DFT results

Within r2SCAN+rVV10, 2-atom cobalt nucleus on α-cristobalite SiO2(101) bearing 4.9 single (non-geminal) silanols per nm² (lowest form found, unreacted with the surface) (remark: this method missed its lab check; the reference is hcp Co, though this method puts fcc lower) is found to have an energy per atom relative to the bulk metal of 3.18 eV.
Nb_2 on clean InP(110) (lowest form found, including any reaction with the surface) was studied in PBEsol (remark: the same calculation in r2SCAN+rVV10 missed its lab check; an atom lies within the surface; the lowest form lies wholly beneath the top layer; it reacts with the surface, and a lower structure may well be missing), where its energy per atom relative to the bulk metal equals 0.63 eV.